We ran DFT (r2SCAN) on an O atom (bonded to 2 In, 1 Ga and 1 Zn; 3.49 Å from the defect) at interstitial H (charge +1; as a hydroxyl; nearest metals Ga at 2.5 Å, Zn at 2.6 Å, Zn at 2.7 Å, In at 2.7 Å and Zn at 3.1 Å) in InGaZnO4 in the amorphous state (remark: such values missed their lab check; a learned potential made the glass) and found that its nuclear quadrupole coupling constant C_Q of ¹⁷O is 4.30 MHz and its EFG tensor asymmetry is 0.51.
When an In atom (bonded to 6 O at 2.08 to 2.54 Å) in amorphous In-Ga-Zn oxide (In:Ga:Zn = 3:1:1) (defect-free, quenched sample 3) is calculated with LAK on r2SCAN geometries (remark: such values missed their lab check, which had only other elements; a learned potential made the glass), the ¹¹⁵In quadrupolar coupling constant C_Q is -204 MHz.
We ran scalar-relativistic LDA on the isolated neutral H–Lu diatomic system (lowest electronic state found, relative to the separate atoms) (remark: not checked against measurements) and found that its interatomic potential energy U(r) at r = 0.7 Å is 40.34 eV, its interatomic potential energy U(r) at r = 0.8 Å is 24.04 eV, its interatomic potential energy U(r) at r = 0.9 Å is 14.36 eV, its interatomic potential energy U(r) at r = 1 Å is 8.284 eV, its interatomic potential energy U(r) at r = 1.1 Å is 4.280 eV and its interatomic potential energy U(r) at r = 1.2 Å is 1.565 eV.
When Rh(CH2CHCH2)(CO)(a) → Rh(CO)(a) + CH2CHCH2(a) on the rhodium (111) surface is calculated with harmonic transition-state theory on optB88-vdW//rev-vdW-DF2 (remark: the same calculation in rev-vdW-DF2 missed its lab check on barriers; DFT didn't follow the whole path), the log10 of the rate constant of the forward reaction in s⁻¹ at 200 °C is 10.2, the log10 of the rate constant of the forward reaction in s⁻¹ at 300 °C is 10.6, the log10 of the rate constant of the forward reaction in s⁻¹ at 400 °C is 10.9 and the log10 of the backward rate constant in site⁻¹ s⁻¹ at 300 °C and unit coverages is 11.6.
We ran r2SCAN ΔSCF on HSE06 geometries on a Si atom (bonded to 3 O at 1.61 to 1.63 Å and 1 Si at 2.33 Å; 3.1 Å from the defect's centre; 0.6 Å into the amorphous SiO2 from the interface) at a Si dangling bond (backed by three O) (charge 0; spin moment 1 μB; 2.6 Å into the amorphous SiO2 from the interface) in a stack of SiO2 on Si(001) (model 2) (remark: atoms' shifts narrowly missed their lab check; one small model of the interface; the mean of any spin-split line; the frozen core made Si's shifts 12% too large in test molecules; includes this model's interface dipole) and found that its Si 2p core-level shift relative to the mean binding energy inside defect-free Si is 2.56 eV.
We ran r2SCAN on r2SCAN+rVV10 geometries on a surface F atom (bonded to 4 Y; 1.6 Å below the surface's top heavy atom) of F-terminated bixbyite Y2O3(111) (9.3 F nm⁻²) (remark: one of several forms of this termination) and found that its net Bader charge of the fluorine atom in the ground state is -0.83 e and its Bader charge on core-ionised F, counting the hole's positive charge is -0.06 e.
We ran ωB97X-D3(BJ) on gaseous AlF(OH) (name: fluoro(hydroxo)aluminium) and found that its Hirshfeld charge on Al is 0.54 e, its Hirshfeld charge on F is -0.30 e, its Hirshfeld charge of the hydroxo ligand is -0.23 e, its Hirshfeld spin density on Al is 0.85, its Hirshfeld spin density on F is 0.06 and its Hirshfeld spin population of the OH ligand is 0.10.
We ran ωB97X-D3(BJ) on the reactant complex of the gas-phase ligand exchange Ru(C2H5)Cp(CO)2 + AlH(CH3)2 → RuHCp(CO)2 + Al(C2H5)(CH3)2 (singlet) and found that its entropy minus the summed entropies of the isolated reactants, all at 1 bar and 298 K is -190.4 J/(mol K) and its overall charge on the first reactant's atoms by Hirshfeld (stockholder) partitioning is 0.22 e.
When an O atom (bonded to 3 Hf at 2.01 to 2.16 Å; 5.9 Å into the amorphous HfO2 from the interface) in a stack of amorphous HfO2 film on amorphous InGa3Zn2O8 is calculated with PBEsol ΔSCF on HSE06 geometries (remark: atoms' shifts narrowly missed their lab check; one small model of the interface; includes this model's interface dipole), the O 1s chemical shift from the average binding energy in the bulk-like region of the amorphous InGa3Zn2O8 is -0.41 eV, the O 1s binding-energy shift in the initial-state approximation, referenced to the mean line inside the amorphous InGa3Zn2O8 layer is -0.54 eV and the core-hole screening contribution to the O 1s shift with respect to the average line in the interior of the amorphous InGa3Zn2O8 is 0.13 eV.
When Ru(CO)4 adsorbed on Ru(0001) precovered with 7.9 O per nm² (1.02 nm² cell) is calculated with optB88-vdW//rev-vdW-DF2 (remark: the same calculation in rev-vdW-DF2 missed its lab check on clean surfaces; an adsorbed state may be short-lived; it may split as it lands), the adsorption energy relative to that on the clean surface (positive = destabilized) is 1.27 eV.
We ran transition-state theory with Eckart tunneling on ωB97M-V//ωB97X-D3(BJ) on the gas-phase reaction MoOCl4 + Si(CH3)(OSiH3)3 → MoO(CH3)Cl3 + SiCl(OSiH3)3 (second reactant: a molecular model of a methyl; surface modeled: a low-k organosilicate) (remark: not checked against measurements) and found that its log10 of the reaction efficiency k/k_coll at 100 °C in the high-pressure limit is -29.5, its log10 of the reaction efficiency k/k_coll at 200 °C in the high-pressure limit is -24.8, its log10 of the reaction efficiency k/k_coll at 300 °C in the high-pressure limit is -21.7 and its log10 of the reaction efficiency k/k_coll at 400 °C in the high-pressure limit is -19.5.
When the band of the in-plane vibration of H bonded to three Mo (the lower in wavenumber of 2 such; one mode per cell) at the reacting site before the step Br* + H* → HBr (earlier: HBr dissociates at a bond to H) on clean Mo(110) surface (1.1 nm² cell) is calculated with DFT-PBEsol (remark: not checked against measurements), the infrared intensity per cell for polarization perpendicular to the surface is 0.2 km/mol.
We ran DFT-PBEsol on niobium at the coincidence-lattice interface of molybdenum (110) with the tantalum-terminated (0001) face of WC-type TaN (one solute atom per 1.05 nm², matched at 15:14 surface cells, rotated by 0.4°, TaN strained by 1.4% and -0.7%) (remark: not checked against measurements; an idealized interface, with no sites tried inside the TaN) and found that its segregation energy at the preferred site with respect to the substitutional position in bulk Mo (negative = exothermic) is 0.04 eV.
When a Ga atom (bonded to 4 O; to 5 O without the defect; 2.20 Å from the defect) at an O vacancy (charge +2; the missing O was bonded to 1 In and 3 Ga; nearest metals In at 2.0 Å, Ga at 2.2 Å, Ga at 2.4 Å, Ga at 2.8 Å and Ga at 3.3 Å) in amorphous In-Ga oxide (In:Ga = 1:5) is calculated with DFT (r2SCAN) (remark: such values missed their lab check; a learned potential made the glass; includes a lasting rearrangement of the glass), the NQCC C_Q for Ga-71 is 18.0 MHz and the EFG tensor asymmetry is 0.57.
We ran r2SCAN on HSE06 geometries on Zr_Hf in m-hafnium(IV) oxide (charge -1, spin 1/2, about C1 symmetry, nucleus: Hf with 7 O at 2.07 to 2.25 Å, 3.32 Å from the atom with the most spin) (remark: hardly checked against measurements for such a metal; the orbital term is left out, and may be large; the isotropic part lacks core polarization) and found that its ¹⁷⁷Hf Fermi contact hyperfine interaction is -17.4 MHz and its b(¹⁷⁷Hf) in A∥ = a + 2b is 2.70 MHz.
We ran r2SCAN+rVV10 on a 4-atom Al cluster on bare β-Si3N4(0001) (lowest flat-lying form) (remark: the surface is metastable, as it has a lower form) and found that its closest Al···Al contact within the cluster is 2.74 Å, its d_min to surface N is 1.85 Å, its net Bader charge of the cluster is 5.12 e, its ms of the cluster (Hirshfeld, net) is 1.0 μ_B and its cluster adhesion energy referenced to the unrelaxed gas-phase cluster in its supported shape (positive means bound) is 13.19 eV.